First-principles data

YPt2Cu3 in No. 44; r²SCAN; L* value: 81; a* coordinate in CIELAB color space: 0.00; b* value: 3; chroma C*: 3
Y8InSe4 in No. 87; r2SCAN+rVV10; N(EF): 0.50 per eV per atom
GdPd2Si2 in No. 139; r²SCAN; Gd-5d N(EF) per eV per Gd atom: 0.59; Gd-4f N(EF) per eV per Gd atom: 0.037; Pd-4d N(EF) per eV per Pd atom: 0.31; Si-3p N(EF) per eV per Si atom: 0.32
K2AcRhO5 in No. 71; r²SCAN; DOS(EF) (with SOC): 0.14 per eV per atom
SrPdZn2Al in No. 44; r²SCAN; average Bader charge of Sr: 1.38 e; average Bader charge of Pd: -1.64 e; average Bader charge of Zn: -0.37 e; average Bader charge of Al: 1.00 e
2H-AgNiO2 in P63/mmc; HSE06; theoretical spin-resolved band gap (one channel): 3.29 eV
CsMgMoF6 in No. 74; r2SCAN+U; hole effective mass along the b axis: 1.6 m_0; hole effective mass along [001]: 35 m_0; hole effective mass along [100]: 48 m_0
Ba2CoCl6 in No. 14; r2SCAN+U+rVV10; C44: 13.9 GPa; C55: 11.5 GPa; C66: 22.7 GPa; C15: 5.3 GPa; C25: -2.8 GPa; C35: -3.1 GPa
FeGa2TeO8 in No. 65; HSE06; largest unsigned sphere-projected magnetic moment among iron sites: 3.45 Bohr magnetons
Zr7S12 in No. 2; r²SCAN; C45: -0.7 GPa; C46: -0.1 GPa; C56: -0.5 GPa
La5NiRe3O16 in No. 2; r2SCAN+U; Curie temperature (Tc): 21 K; mean-field ordering temperature: 62 K; Weiss temperature: -78 K; magnon bandwidth: 18 meV [measured: Curie-Weiss temperature = -217 K (pillared perovskite)]
Li2CaCeBr8 in No. 2; r2SCAN+rVV10; 5d-projected electron count per Ce site in the occupied bands: 2.0; 4f-projected electron count per Ce site in the occupied bands: 1.0; band center ε_4f − E_VBM of occupied Ce states: -0.88 eV; 4p-projected electron count per Br site in the occupied bands: 5.5; band center ε_4p − E_VBM of occupied Br states: -1.26 eV
La4PtSi3 in No. 25; r²SCAN; C11: 109 GPa; C12: 57.3 GPa; C13: 49.5 GPa; C22: 119 GPa; C23: 52.8 GPa; C33: 86.5 GPa
KBa2ReN4 in No. 4; r²SCAN; r2SCAN band gap before spin-orbit correction: 2.99 eV
MoPt2GeSi2 in No. 26; r²SCAN; DOS(EF) (with SOC): 0.19 per eV per atom
Y2CuGa5 in No. 107; r²SCAN; shear modulus of elasticity: 46.6 GPa; elastic modulus (E): 114 GPa; ν: 0.22; mass per unit volume: 6.42 g/cm^3; bulk modulus B: 67.1 GPa; universal anisotropy index (5G_V/GR + KV/KR − 6): 0.31
KAgRhF6 in P312; HSE06; theoretical energy gap: 1.37 eV
Sb3O2S2 in C2/m; r2SCAN+rVV10; Im ε_inter at ħω = 3 eV: 11; Im ε_inter at ħω = 5 eV: 7.8
NaNi2S3 in No. 164; r²SCAN; electron effective mass for density of states calculations: 3.8 m_0; effective density of states in the conduction band at 300 K: 1.8e+20 per cm³; gap to the next-higher conduction band: 0.79 eV; hole effective mass mp*: 3.7 m_0; DOS effective mass m*_DOS (holes): 4.7 m_0; NV (300 K): 2.5e+20 per cm³
MoCr3N in No. 221; r²SCAN; atomic volume: 11.6 A^3/atom
VSe2Br2 in No. 2; r2SCAN+rVV10; DOS effective mass m*_DOS (holes): 1.8 m_0; NV (300 K): 6.1e+19 per cm³; spacing between the uppermost valence band and the next one of like spin: 0.22 eV
Rb3Ag2CaCl9 in P-3m1; r2SCAN+rVV10; 4p-projected electron count per Rb site in the occupied bands: 6.0; band center ε_4p − EF of occupied Rb states: -9.72 eV; 4d-projected electron count per Ag site in the occupied bands: 9.5; band center ε_4d − EF of occupied Ag states: -3.62 eV; 3p-projected electron count per Cl site in the occupied bands: 5.6; band center ε_3p − EF of occupied Cl states: -2.33 eV
CaAu in Cmcm; r²SCAN; mean Bader atomic volume of calcium: 14.7 Å3; mean Bader atomic volume of gold: 35.7 Å3
Zr6CO in No. 163; r²SCAN; atomic volume: 18.6 A^3/atom